Computed values

ScY2N3 (space group Immm), (010) facet, slab thickness = 9.5 Å
functional: HSE06
EA: 2.53 eV

TiSnAg2S4 (space group Pmn21), (110) facet, slab thickness = 10.5 Å
functional: LDA
EA: 4.36 eV